Simulation summary

* HfO2 on SiO2/Si(110), Hf atom (bonded to 5 O at 1.91 to 2.16 Å; 1.8 Å into the amorphous HfO2 from the SiO2/HfO2 interface nearest the channel's lower face) in a stack: PBEsol ΔSCF on HSE06 geometries (remark: atoms' shifts narrowly missed their lab check; one small model of the interface; a final state kept from drawing electrons into an empty level; the frozen core made Hf's shifts 21% too large in test molecules) Hf 4f binding energy shift relative to the average inside the amorphous HfO2 0.76 eV, Hf 4f binding-energy shift in the initial-state approximation, referenced to the mean line inside the amorphous HfO2 layer 0.62 eV, final-state part of the Hf 4f CLS (vs. a-HfO2 interior mean) 0.14 eV
* TiN(111)/o-Hf0.5Zr0.5O2/TiN(111) heterostructure with extra O at an areal density of 5.6 nm⁻², Hf atom (bonded to 5 O at 2.09 to 2.20 Å and 1 B at 2.36 Å; bonded to the added B; 2.7 Å into the orthorhombic Hf0.5Zr0.5O2 from the electrode's outer plane that the polarization points towards) at interstitial B (1.6 Å into the orthorhombic Hf0.5Zr0.5O2 from the electrode's outer plane that the polarization points towards) in a stack: PBEsol ΔSCF on r2SCAN geometries (remark: atoms' shifts narrowly missed their lab check; one small model of the interface; the oxide has a head-to-head domain wall; includes a wider rearrangement of the stack; atoms move off their sites; without the defect, a final state screened by an electron from the metal, up to 1 eV under the poorly screened one; a final state screened by an electron from the metal, up to 1 eV under the poorly screened one; the frozen core made Hf's shifts 21% too large in test molecules) Hf 4f core-level shift relative to the same atom in the defect-free structure -0.94 eV, initial-state contribution to the Hf 4f core-level shift relative to the same atom without the defect -0.60 eV, final-state relaxation contribution to the Hf 4f BE shift vs. the same atom with no defect -0.34 eV
* monoclinic HfO2(010) between TiN(001) electrodes with 3.7 more O per nm², Hf atom (bonded to 6 O at 1.98 to 2.29 Å; bonded to the added O; 3.0 Å into the monoclinic HfO2(010) from the electrode's outer plane) at interstitial O (2.0 Å into the monoclinic HfO2(010) from the electrode's outer plane) in a stack: PBEsol ΔSCF on r2SCAN geometries (remark: atoms' shifts narrowly missed their lab check; one small model of the interface; includes a wider rearrangement of the stack; the frozen core made Hf's shifts 21% too large in test molecules) Hf 4f core-level shift relative to the same atom in the defect-free structure -0.50 eV, initial-state contribution to the Hf 4f core-level shift relative to the same atom without the defect -0.49 eV, final-state relaxation contribution to the Hf 4f BE shift vs. the same atom with no defect -0.01 eV
* o-Hf0.5Zr0.5O2(100)/a-SiO2 heterostructure, Hf atom (bonded to 6 O at 1.95 to 2.39 Å and 1 H at 1.97 Å; bonded to the added H; 1.4 Å into the orthorhombic Hf0.5Zr0.5O2 from the interface) at interstitial H (charge -1; 1.1 Å into the orthorhombic Hf0.5Zr0.5O2 from the interface) in a stack: HSE06 ΔSCF (remark: atoms' shifts narrowly missed their lab check; one small model of the interface; the alloy is an ordered stand-in; the frozen core made Hf's shifts 21% too large in test molecules) core-level Hf 4f binding-energy shift (relative to the mean line inside the orthorhombic Hf0.5Zr0.5O2 without the defect) -0.49 eV